Simulation summary

At the GGA-PBEsol level, Al-substituting Sn at the [001] symmetric tilt Σ5 (310) grain boundary in CsCl-type RuAl (one solute atom per 0.84 nm²) (remark: not checked against measurements) shows a ΔW_sep per solute atom (Rice-Wang), solute at the most stable site of either fracture surface, negative for embrittlement of -0.94 eV. According to r2SCAN+rVV10, (Mg, Zr)-codoped w-AlN with Mg on 16.7% and Zr on 16.7% of cation sites (stress-free, one quasi-random Al32Mg8Zr8N48 cell, uniform polarization reversal through the layered hexagonal structure) has a VTS per cation of 21.90 Å^3, a c/a ratio at the transition state of 1.295 and a theoretical band gap Eg (at the transition state) of 1.25 eV. At the r2SCAN-D4//ωB97X-D3(BJ) level, the gas-phase dissociative ionization e⁻ + YOBr → YBr⁺ + O + 2 e⁻ (remark: not checked against measurements) shows a 0 K thermochemical threshold energy of 13.36 eV. At the transition-state theory on rev-vdW-DF2//r2SCAN+rVV10 (no better than guessing on published processes) level, the initial uptake of tetrakis(tert-butoxo)hafnium after the inhibitor butanal (100 Pa; a layer with a one-molecule gap in each cell wherever it stays) on bare W(110) versus amorphous HfO2 with 6.7 OH per nm² (precursor at 10 Pa) (remark: this method missed its lab check on sticking probabilities; first steps on ideal surfaces, not a film's selectivity; one patch of a glass that a learned potential made; this approach missed its lab check on selectivity; uptake on HfO2 is rough; uptake on W(110) may be too high) shows a base-10 logarithm of the uptake rate on W(110) relative to HfO2 at 150 °C of -10.4, a base-10 logarithm of the uptake rate on W(110) relative to HfO2 at 250 °C of -10.6 and a base-10 logarithm of the uptake rate on W(110) relative to HfO2 at 350 °C of -10.4. At the ωB97M-V//ωB97X-D3(BJ) level, the vapor-phase conversion of SiH2Cl2 and CF3 into SiHCl2 and CHF3 by an abstraction mechanism (remark: this method missed its lab check on activation energies) shows an activation enthalpy ΔH‡ at 298 K for the doublet pathway from isolated reactants of 19.6 kJ/mol. At the RPA@PBEsol//r2SCAN+rVV10 level, RuCp2 adsorbed on hydroxylated anatase TiO2(001), with 4.7 terminal OH per nm² (coverage 0.78 per nm², intact) (remark: not checked against measurements; the real surface's reconstruction is left out) shows a binding energy to the surface (negative if bound) of -0.63 eV. At the DFT-LDA level, Mg/Nb co-doped zinc-blende GaN (8.33% Mg and 4.17% Nb, as fractions of cation sites) (stress-free, one quasi-random Ga42Mg4Nb2N48 cell) (remark: not checked against measurements) shows an energy referenced to the wurtzite polymorph of 51.0 meV per formula unit. According to rev-vdW-DF2, PH3 adsorbed on W(110)-(2×1)-O with 0.5 ML O in threefold hollows (coverage 0.88 per nm², intact) (remark: not checked against measurements; at best metastable, as a reacted form is lower in r2SCAN+rVV10) has a binding energy to the surface (negative if bound) of -1.11 eV. According to RPBE//rev-vdW-DF2, the reaction Ru(CH2CHCHCH2)(PhEt)* → Ru(CH2CHCHCH2)* + PhEt* on Ru(0001) precovered with 1.3 PhEt per nm² (1.59 nm² cell, PhEt: ethylbenzene) (remark: the clean surface was searched harder than the layer; an earlier saddle may be higher) has a difference in gas-referenced transition-state energy between the covered and clean surfaces (covered − clean) of 1.09 eV. According to HSE06-D3(BJ)//r2SCAN+rVV10 with a ωB97M-V cluster correction, the reaction CH3* + H* → CH4(g) (recombinative desorption) at two neighbouring atoms of a step's edge (Ge-CH3 and Ge-H) on stepped Si(001)-(2×1) with nonrebonded SB steps, H-terminated except at the reaction site (4.73 nm² cell) (remark: r2SCAN+rVV10 missed its lab check on barriers; a spin crossing wasn't calculated; a state with two lone dangling bonds may have a lower, spin-polarized form) has a barrier height of 2.82 eV. At the r2SCAN+rVV10 level, an N atom (bonded to 2 H, and to 2 Ir of the surface) of intact adsorbed NH2 on Ir(111)-(2×2)-O (θ = 1/4, fcc sites) (coverage 0.98 per nm²) shows a d(N–H) of 1.02 angstrom, a shortest adsorbate–surface N–Ir distance of 2.05 angstrom, a longest N–Ir bond length to the surface of 2.11 angstrom and a height h above the top non-H atom of the adsorbate-free slab of 0.5 angstrom. According to rev-vdW-DF2, cyclo[CCHCHCHCH] adsorbed on Al-terminated θ-CuAl2(001) (remark: this method missed its lab check) has an E_form using CH4 gas and H2 gas as references of 5.09 eV. According to r2SCAN with semicore states, an In atom (bonded to 6 O at 2.06 to 2.57 Å) in amorphous oxide with a metal composition of In:Ga:Zn = 3:1:2 (defect-free, quenched sample 7) (remark: such values missed their lab check, which had only other elements; a learned potential made the glass) has an indium-115 quadrupolar coupling C_Q of -370 MHz. At the LC-ωPBE-D3(BJ)/SMD//B3LYP-D4 level, the aqueous cleavage of the Si-N bond of Si(NH2)3-N(SiH3)2 (a cluster model of silicon nitride) by NH2OH (by its O) (3 further explicit waters, etchant at 1 mol/L, associative path) (remark: this method missed its lab check) shows a G_rel of the reactant complex (RC) at 25 °C, with the infinitely separated reactants set to zero of 19.0 kJ/mol, a ΔG of TS1 for Si-O bond formation at 25 °C with respect to the separate reactants of 68.6 kJ/mol, a Gibbs free energy of the first intermediate (adduct) relative to the separated reactants at 25 °C of -0.6 kJ/mol, a G_rel of the 2nd TS (H transfer, 25 °C, reference: reactants at infinite separation) of 29.4 kJ/mol, a ΔG(IM2) relative to isolated reactants (adduct, T = 25 °C) of 27.4 kJ/mol and a free energy of the Si–O bond-forming transition state TS3 relative to the isolated reactants at 25 °C of 64.6 kJ/mol. According to CCSD(T)//ωB97X-D3(BJ), the CH3⁺ + CH2F + 2e⁻ fragmentation channel of gas-phase C2H5F under electron impact (parent molecule: fluoroethane) has a 0 K thermochemical threshold energy of 13.72 eV. According to rev-vdW-DF2 with spin-orbit coupling, a vdW heterojunction of 1L PtSe2 on 1L GaSe with antiparallel AbbA-CbA stacking order (sites lettered from the bottom, anions in capitals, strained to a common lattice) (remark: not checked against measurements) has a vacuum-aligned VBM (upper-side vacuum as zero, at 0.25 of the Γ-to-K path) of -5.528 eV, a fraction of the VBM state localized on layer 1 from the bottom of 32 %, a fraction of the VBM state localized on layer 2 from the bottom of 68 %, a vacuum-aligned CBM (top-side vacuum, 0.48 of the way from Γ to M) of -4.551 eV, a projected weight of the lowest-energy conduction band state on layer 1 from the bottom of 8 % and a projected weight of the lowest-energy conduction band state on layer 2 from the bottom of 92 %.